LAK run on GeSi3 in C2, Sb_{Ge}, 25% Sb-doped finished: average DOS within approximately ±0.4 eV of the Fermi level = 0.203 states/eV per atom
r²SCAN+D3(BJ) run on Sb2STe2 in C2/m, Bi substituting for Te (2-fold site), 8.33% Bi finished: average DOS within approximately ±0.4 eV of the Fermi level = 0.111 states/eV per atom
GGA-PBE run on HfTaC2 in R-3m, V_{Hf}[0], supercell of 28 atoms finished: average DOS within approximately ±0.4 eV of the Fermi level = 0.206 states/eV per atom
TPSS run on AlB2-type YB2, biaxially strained by -1% in the (0001) plane finished: average DOS within approximately ±0.4 eV of the Fermi level = 0.356 states/eV per atom
GGA-PBEsol run on Co2Ag2Si3Ge in Pm finished: average DOS within approximately ±0.4 eV of the Fermi level = 0.402 states/eV per atom
GGA-PBE run on InGaP2 in R-3m, Ge_{P}, 1-in-14 replacement finished: average DOS within approximately ±0.4 eV of the Fermi level = 0.311 states/eV per atom
GGA-PBEsol run on SnGe3 in P3m1, Sb_{Ge} (next to 1 Ge and 3 Sn), 1-in-27 replacement finished: average DOS within approximately ±0.4 eV of the Fermi level = 0.162 states/eV per atom
LDA run on PdAu in R-3m, In_{Pd}, in-plane biaxial strain of +0.8%, (0001) orientation (pseudocubic {111}), 1-in-16 substitution finished: average DOS within approximately ±0.4 eV of the Fermi level = 0.538 states/eV per atom
GGA-PBEsol run on Hf2Ti3CN4 in R-3m, Nb substituting for Ti (site 2 of 2), 1 in 12 finished: average DOS within approximately ±0.4 eV of the Fermi level = 0.350 states/eV per atom
GGA-PBEsol run on ZrHg3 in Pm-3m (remark: doubtful) finished: average DOS within approximately ±0.4 eV of the Fermi level = 0.729 states/eV per atom
GGA-PBE run on Mo in Im-3m finished: average DOS within approximately ±0.4 eV of the Fermi level = 0.664 states/eV per atom
LDA run on Si7C in P-43m, F_{C}, 1-in-4 replacement finished: average DOS within approximately ±0.4 eV of the Fermi level = 0.181 states/eV per atom
GGA-PBEsol run on W2B in I4/mcm finished: average DOS within approximately ±0.4 eV of the Fermi level = 0.543 states/eV per atom
r²SCAN run on ZrNbB4 in Immm finished: average DOS within approximately ±0.4 eV of the Fermi level = 0.235 states/eV per atom
GGA-PBEsol run on MgCu2ZrC2 in P4/mmm, V_{C}[0], supercell of 24 atoms finished: average DOS within approximately ±0.4 eV of the Fermi level = 0.503 states/eV per atom
BLYP run on Nb3B4 in Immm, biaxially strained by -2% in the (001) plane finished: average DOS within approximately ±0.4 eV of the Fermi level = 0.298 states/eV per atom
GGA-PBE run on VNb2N3 in P-62m finished: average DOS within approximately ±0.4 eV of the Fermi level = 0.169 states/eV per atom
GGA-PBEsol run on CuPt-ordered In2AsSb, Sn_{Sb}, 1-in-7 replacement finished: average DOS within approximately ±0.4 eV of the Fermi level = 0.172 states/eV per atom
LDA run on CdTiH3F3 in Pmmm finished: average DOS within approximately ±0.4 eV of the Fermi level = 0.175 states/eV per atom, largest single-site spin moment (m_max) = 0.007 μ_B
GGA-PBEsol run on GaBSb2 in R3m, Sb_{Ga}[0], supercell of 28 atoms (remark: doubtful: the average over energy may be far from the value at the Fermi level itself, and can even change the other way) finished: average DOS within approximately ±0.4 eV of the Fermi level = 0.150 states/eV per atom
AM05 run on HfZrTiN3 in Imm2, C_{N} (site 1 of 3), 6.67% C-doped finished: average DOS within approximately ±0.4 eV of the Fermi level = 0.367 states/eV per atom
optB88-vdW run on SnSi2Ge3 in P3m1, Ge_{i}[0], supercell of 24 atoms finished: average DOS within approximately ±0.4 eV of the Fermi level = 0.197 states/eV per atom
r²SCAN run on D019 WCo3 in P63/mmc, Pd_{Co}, 1-in-18 replacement finished: average DOS within approximately ±0.4 eV of the Fermi level = 0.601 states/eV per atom, spin polarisation near the Fermi level = -1.06 %, total magnetization of the cell = 11.03 μ_B, largest single-site spin moment (m_max) = 0.982 μ_B
LDA run on rock-salt YSe in Fm-3m finished: average DOS within approximately ±0.4 eV of the Fermi level = 0.520 states/eV per atom